- amorphous Al2SiO5, reaction Al-O + HCl → Al-Cl + H-O of one molecule with one Al-O bond, at one 1.92 Å bond picked for a low transition state, with the attacked Al bonded to 5 O, and the leaving O to 3 Al at angles of 124° and 127° to the bond: rev-vdW-DF2 on r2SCAN+rVV10 geometries (remark: barely checked against measurements; a learned potential made the glass; probably about 0.2 eV too low, to judge by coupled cluster on molecules; the search is unsure in glasses with a metal) transition-state energy (relative to the free gas and the empty glass) -0.20 eV, activation barrier (from the molecule's lowest state beside the bond) 0.37 eV
- GeSe₂ in the amorphous state, reaction Se-Se + HCl → Se-Cl + H-Se of one molecule with one Se-Se bond, at one 2.4 Å bond picked for a low transition state, with the attacked Se bonded to 1 Ge and 1 Se, and the leaving Se to 1 Ge and 1 Se at an angle of 94° to the bond: rev-vdW-DF2 on r2SCAN+rVV10 geometries (remark: barely checked against measurements; a learned potential made the glass; probably about 0.2 eV too low, to judge by coupled cluster on molecules; the highest of 2 saddles) transition-state energy (relative to the free gas and the empty glass) 1.14 eV, activation barrier (from the molecule's lowest state beside the bond) 0.99 eV
- MgSiO₃ in the amorphous state, reaction Si-O + H2 → Si-H + H-O of one molecule with one Si-O bond, scission of one typical 1.63 Å bond, first shell of attacked Si: 4 O, of departing O: 1 Si + 2 Mg, O-centered angles involving this bond 117° and 125°: r2SCAN on r2SCAN+rVV10 geometries (remark: barely checked against measurements; a learned potential made the glass; other bonds change too; probably about 0.2 eV too low, to judge by coupled cluster on molecules; the search is unsure in glasses with a metal; the highest of 3 saddles; a higher saddle may lie on the way) transition-state energy (relative to the free gas and the empty glass) 2.60 eV
- As₂Se₃ in the amorphous state, reaction Se-Se + H2O → Se-OH + H-Se of one molecule with one Se-Se bond, at one 2.36 Å bond picked for a low product, with the attacked Se bonded to 1 Se and 1 As, and the leaving Se to 1 Se and 1 As at an angle of 108° to the bond: r2SCAN on r2SCAN+rVV10 geometries (remark: barely checked against measurements; a learned potential made the glass; other bonds change too; probably about 0.2 eV too low, to judge by coupled cluster on molecules; the highest of 2 saddles; a higher saddle may lie on the way) transition-state energy (relative to the free gas and the empty glass) 2.04 eV, activation barrier (from the molecule's lowest state beside the bond) 2.36 eV
- amorphous ZnSnO3, reaction Zn-O + H2O → Zn-OH + H-O of one molecule with one Zn-O bond, mean over 3 typical bonds: PBE0-D3(BJ) on r2SCAN+rVV10 geometries (remark: barely checked against measurements; a learned potential made the glass; probably about 0.2 eV too low, to judge by coupled cluster on molecules; the search is unsure in glasses with a metal; a higher saddle may lie on the way; at some sites the energy may include a settling of the glass; at some sites the H passes by way of another atom) transition-state energy (relative to the free gas and the empty glass) 1.40 eV
- organosilicate glass (SiCOH) with 25% of its bridges as Si-CH₂-Si (Si₃₂C₁₆O₄₈H₃₂ model), reaction Si-O + H2S → Si-SH + H-O of one molecule with one Si-O bond, minimum from a search over such bonds: rev-vdW-DF2 on r2SCAN+rVV10 geometries (remark: barely checked against measurements; the glass is a bond-switching model; probably about 0.2 eV too low, to judge by coupled cluster on molecules) transition-state energy (relative to the free gas and the empty glass) 1.30 eV
- a-SiO₂ (normal density, bond-switching model), reaction Si-O + HBr → Si-Br + H-O of one molecule with one Si-O bond, one bond chosen as representative, 1.6 Å long, coordination 4 O at the attacked Si and 2 Si at the leaving O, angle at that O 147°: PBE0-D3(BJ) on r2SCAN+rVV10 geometries (remark: barely checked against measurements; the glass is a bond-switching model; probably about 0.2 eV too low, to judge by coupled cluster on molecules; the highest of 3 saddles; the attacked bond doesn't fully break; a higher saddle may lie on the way) transition-state energy (relative to the free gas and the empty glass) 1.98 eV, activation barrier (from the molecule's lowest state beside the bond) 1.99 eV
- GeS₂ in the amorphous state, reaction Ge-S + NH3 → Ge-NH2 + H-S of one molecule with one Ge-S bond, one bond chosen as representative, 2.21 Å long, coordination 4 S at the attacked Ge and 2 Ge at the leaving S, angle at that S 99°: r2SCAN on r2SCAN+rVV10 geometries (remark: barely checked against measurements; a learned potential made the glass; probably about 0.2 eV too low, to judge by coupled cluster on molecules) transition-state energy (relative to the free gas and the empty glass) 1.23 eV, activation barrier (from the molecule's lowest state beside the bond) 1.70 eV
- Si-rich a-SiN:H with 13 at.% H (Si₅₂N₅₆H₁₆ model), reaction Si-H + NH3 → Si-NH2 + H2 of one molecule with one Si-H bond, at one 1.48 Å bond picked as typical, with the attacked Si bonded to H at 1.48, N at 1.75, N at 1.76 and Si at 2.25 Å, and the leaving H to 1 Si: r2SCAN on r2SCAN+rVV10 geometries (remark: barely checked against measurements; the glass is a bond-switching model; probably about 0.2 eV too low, to judge by coupled cluster on molecules) transition-state energy (relative to the free gas and the empty glass) 1.61 eV, activation barrier (from the molecule's lowest state beside the bond) 1.72 eV
- amorphous SiO_x network with stoichiometry x = 1.5 (represented by Si₄₄O₆₆), reaction Si-O + HCl → Si-Cl + H-O of one molecule with one Si-O bond, one bond chosen as representative, 1.63 Å long, coordination 4 O at the attacked Si and 2 Si at the leaving O, angle at that O 156°: r2SCAN on r2SCAN+rVV10 geometries (remark: barely checked against measurements; the glass is a bond-switching model; probably about 0.2 eV too low, to judge by coupled cluster on molecules) transition-state energy (relative to the free gas and the empty glass) 1.77 eV, activation barrier (from the molecule's lowest state beside the bond) 1.62 eV
- LaAlO₃ in the amorphous state, reaction Al-O + H2 → Al-H + H-O of one molecule with one Al-O bond, minimum from a search over such bonds: r2SCAN+rVV10 (remark: barely checked against measurements; a learned potential made the glass; probably about 0.2 eV too low, to judge by coupled cluster on molecules; the search is unsure in glasses with a metal; the molecule may have easier ways to react; the attacked bond doesn't fully break) transition-state energy (relative to the free gas and the empty glass) 0.89 eV
- amorphous La2Si2O7, reaction Si-O + HBr → Si-Br + H-O of one molecule with one Si-O bond, lowest found in a search over such bonds: rev-vdW-DF2 on r2SCAN+rVV10 geometries (remark: barely checked against measurements; a learned potential made the glass; probably about 0.2 eV too low, to judge by coupled cluster on molecules; the search is unsure in glasses with a metal; the molecule may have easier ways to react) transition-state energy (relative to the free gas and the empty glass) 1.26 eV
- a-SiO₂ with OH:Si = 1:6 (Si₃₆O₇₅H₆ cell), reaction Si-O + HBr → Si-Br + H-O of one molecule with one Si-O bond, single reaction site picked for a low TS: breaking bond 1.64 Å, first shell of attacked Si 4 O, first shell of leaving O 2 Si, angle at leaving atom 125°: r2SCAN on r2SCAN+rVV10 geometries (remark: barely checked against measurements; the glass is a bond-switching model; probably about 0.2 eV too low, to judge by coupled cluster on molecules; the highest of 2 saddles; a higher saddle may lie on the way) transition-state energy (relative to the free gas and the empty glass) 0.94 eV, activation barrier (from the molecule's lowest state beside the bond) 1.13 eV
- Si₄₆N₃₂C₂₆H₂₈ model of a-SiCN:H at 21 at% H, reaction Si-H + HCl → Si-Cl + H2 of one molecule with one Si-H bond, single site chosen for low TS energy, bond length: 1.49 Å, attacked Si coordination: 1 H + 3 C, leaving H coordination: 1 Si: r2SCAN+rVV10 (remark: barely checked against measurements; the glass is a bond-switching model; this glass's gap and easiest reactions may be those of defects; probably about 0.2 eV too low, to judge by coupled cluster on molecules) transition-state energy (relative to the free gas and the empty glass) 0.75 eV, activation barrier (from the molecule's lowest state beside the bond) 1.00 eV
- WO₃ in the amorphous state, reaction W-O + NH3 → W-NH2 + H-O of one molecule with one W-O bond, W–O bond length 1.69 Å (typical site), attacked W coordination 6 O, leaving O coordination 1 W: rev-vdW-DF2 on r2SCAN+rVV10 geometries (remark: barely checked against measurements; a learned potential made the glass; its cells are open ones, with large voids; probably about 0.2 eV too low, to judge by coupled cluster on molecules; the search is unsure in glasses with a metal; the attacked bond doesn't fully break) transition-state energy (relative to the free gas and the empty glass) 0.90 eV
- organosilicate glass (SiCOH) with one methyl group to three Si (modelled as Si30C10O55H30), reaction Si-CH3 + H2S → Si-SH + CH4 of one molecule with one Si-CH3 bond, at one 1.84 Å bond picked as typical, with the attacked Si bonded to 3 O and 1 C, and the leaving C to 3 H and 1 Si at angles of 110°, 111° and 111° to the bond: r2SCAN+rVV10 (remark: barely checked against measurements; the glass is a bond-switching model; probably about 0.2 eV too low, to judge by coupled cluster on molecules; the saddle has a second imaginary mode) transition-state energy (relative to the free gas and the empty glass) 2.46 eV, activation barrier (from the molecule's lowest state beside the bond) 2.82 eV